Simulation summary

the reaction Ru(Me-amd)* + H* → Ru* + HMe-amd* on Ru(10-15), HMe-amd: N,N'-dimethylacetamidine, Me-amd: N,N'-dimethylacetamidinate by RPBE//rev-vdW-DF2 (remark: the saddle is only one stage's, and another may be higher; DFT didn't follow the whole path) => activation barrier from the separately adsorbed reactants 2.15 eV
the reaction MoF6* + B* → MoF5* + BF* on Mo(110) by rev-vdW-DF2 (remark: this method missed its lab check; an adsorbed state has a lower form, perhaps behind a barrier; further bonds break past the saddle) => activation barrier from the separately adsorbed reactants 0.90 eV
reaction Ir(Cp)* + O* → Ir* + cyclo[CH(O)CHCHCHCH]* on Ir(111) by rev-vdW-DF2 (remark: this method missed its lab check; the saddle is only one stage's, and another may be higher; a much lower path may exist; DFT didn't follow the whole path) => activation barrier from the separately adsorbed reactants 2.44 eV
reaction Rh(CH2CHCHCH2)(Cp)* + O* → Rh(CH2CHCHCH2)* + cyclo[CH(O)CHCHCHCH]* on Rh(111) by rev-vdW-DF2 (remark: this method missed its lab check; a lower path, on which other bonds change too, may exist; only an estimate, as no saddle converged) => activation barrier from the separately adsorbed reactants 1.50 eV